According to TASK, O_i near the SiO2/4H-SiC(11-20) interface (1.4 Å into the 4H-SiC from interface 1, bonded to 2 Si at charge +2, bonded to 3 Si at charge -2) (remark: one site in one model; one charge is only metastable; includes a wider rearrangement of the stack; its rebonding leaves an atom further out short of a bond; the defect moves or rebonds away from this site; the same calculation in HSE06 missed its lab check) has an ε(+2/+1) − E_VBM, 4H-SiC of -0.40 eV.

At the DFT-r2SCAN level, C_i near the Al2O3/4H-SiC(0001) interface (1.1 Å into the amorphous Al2O3 from interface 1, the Si face, (0001), of 4H-SiC against Al2O3, bonded to 1 Al + 2 O at charge +2, bonded to 3 Al + 1 O at charge -2) (remark: one site in one model; includes a wider rearrangement of the stack; the same calculation in HSE06 missed its lab check) shows an ε(+2/+1) − E_VBM, 4H-SiC of 0.68 eV and an ε(+1/0) − E_VBM, 4H-SiC of 1.26 eV.